An N atom (in C8H17N2Ni; bonded to 2 C and Ni; accepting an H bond from O; one of 2 alike) of the adsorbed product of the step O-H* + Ni(iPr-amd)2 → O-Ni(iPr-amd)* + HiPr-amd (iPr-amd = N,N'-diisopropylacetamidinato) on SiO₂(101) (α-cristobalite, single SiOH: 4.9 nm⁻²) (coverage 0.61 per nm²) was studied in HSE06 ΔSCF on r2SCAN+rVV10 geometries (remark: its lab check passed, but had no case like this; the product may have lower forms), where its N 1s binding energy (referenced to the vacuum level of the adsorbate-free surface, calibrated to one measured line) equals 403.63 eV. The band of the antisymmetric N-H stretch of NH2 bonded to two Hf (2 modes per cell) at the reacting site before the step N-H* + MoO2Cl2 → N-MoO2Cl* + HCl on aminated monoclinic-phase HfO₂(001) surface with 3.8 nm⁻² bridging NH₂ plus 3.8 nm⁻² bridging OH (1.1 nm² cell) was studied in rev-vdW-DF2 (remark: such values missed their lab check in r2SCAN+rVV10), where its mean harmonic wavenumber weighted by IR intensity equals 3456 cm-1.